Calculated properties

Compound & Symmetry & Case & experiment & Method & Remark & EA [eV] \\
\hline
half-Heusler LiZnAs & F-43m & (110) surface, 16.6 Å film & - & mTASK & - & 1.85 \\
(100) BeCd₄Te₅ surface & Imm2 & film thickness 4.4 Å & - & HSE06 hybrid DFT & - & 3.01 \\
ordered Hf₀.₅Zr₀.₅S₂ & - & two-dimensional crystal & - & HSE06 hybrid DFT & - & 4.99 \\
(001) Tl₂ZnF₄ surface & I4/mmm & film thickness 13.8 Å & - & r2SCAN meta-GGA & - & 2.01 \\
V2Ti2O7 & P-1 & (010) surface, 10.0 Å film & - & HSEsol & - & 4.84 \\
Cu₂MoSe₄ & P4̄2m & two-dimensional crystal, 2 monolayers & - & r2SCAN+rVV10 & - & 4.42 \\
(112̄0) LiHoSe₂ surface & R3̄m & film thickness 4.0 Å & - & DFT (PBEsol) & - & 5.00 \\
Cs3Ag2Cl3Br2 & I4/mmm & (100) surface, 7.7 Å film & - & HISS & - & 2.16 \\
(001) Ba₄PbAt₄ surface & C2/m & film thickness 10.6 Å & - & TM & - & 2.78 \\
Hg2ZnS3 & Cmc21 & (010) surface, 7.0 Å film & - & DFT (PBEsol) & - & 4.57 \\
(010) NaBH₃ surface & P1̄ & film thickness 12.7 Å & - & DFT-LDA & - & 0.64 \\
AgBSe₂ & - & neutral Se monovacancy (4-fold site) in a sheet, 32 atoms per supercell & - & DFT (PBEsol) & doubtful & 4.28 \\
(112̄0) YScCS surface & R3m & film thickness 5.3 Å & - & DFT (PBEsol) & - & 3.15 \\
(100) Rb₄GaI₅ surface & I4 & film thickness 16.9 Å & - & WC & - & 1.71 \\
(100) TlIn₄I₅ surface & Immm & film thickness 7.2 Å & - & r2SCAN meta-GGA & - & 3.45 \\
(010) Na₂HOBr surface & P2₁/m & film thickness 3.7 Å & - & DFT-LDA & - & 2.48 \\
Cs2TlSb & Imm2 & (100) surface, 9.2 Å film & - & PBEsol+D3(BJ) & - & 1.22 \\
K3In2Br5 & I4/mmm & (110) surface, 13.0 Å film & - & HSE06 hybrid DFT & - & 1.94 \\
(100) Ag₂SnS₂Te surface & Cmc2₁ & film thickness 18.4 Å & - & r2SCAN meta-GGA & - & 4.35 \\
(010) Ga₃PAs₂ surface & Cc & film thickness 11.8 Å & - & DFT (PBEsol) & - & 4.19 \\
(100) tetragonal CsAgCl₂ surface & - & film thickness 12.4 Å & - & r2SCAN+D4 & - & 2.63 \\
Ge2SnF8 & C2/m & sheet, 2 layers & - & r2SCAN+rVV10 & - & 3.38 \\
KAsF₆ (potassium hexafluoroarsenate(V)) & C2/m & (001) surface, film thickness 8.4 Å & - & DFT (PBEsol) & - & 4.25 \\
(100) BaMgO₂ surface & P4/nmm & film thickness 11.8 Å & - & DFT (PBEsol) & - & 1.27 \\
NiWO₄ (nickel tungsten oxide) & P2₁/c & (010) surface, film thickness 7.0 Å & - & vdW-DF-cx & - & 6.22 \\
BaReF6 & R-3m & (11-20) surface, 11.2 Å film & - & HSE06 hybrid DFT & - & 3.33 \\
(100) BaCaPb surface & P4/nmm & film thickness 10.5 Å & - & r2SCAN+rVV10 & - & 2.48 \\
(010) ordered Sn₀.₅Ge₀.₂₅Si₀.₂₅ surface & P2₁/m & H-terminated 4.3 Å slab & - & DFT-LDA & - & 3.39 \\
(112̄0) wurtzite gallium monophosphide surface & P6₃mc & film thickness 5.7 Å & GaP (F-43m): electron affinity 4 eV (300 K) & HSE06@PBE & - & 4.31 \\
(010) CdPbAsP surface & Cc & film thickness 12.9 Å & - & r2SCAN+rVV10 & - & 4.74 \\
(101̄0) Li₄SrBi₂ surface & R3̄m & film thickness 6.9 Å & - & DFT-LDA & - & 3.30 \\
(112̄0) ordered Cs₀.₅Na₂.₅Bi surface & P3m1 & film thickness 10.9 Å & - & mTASK & - & 1.06 \\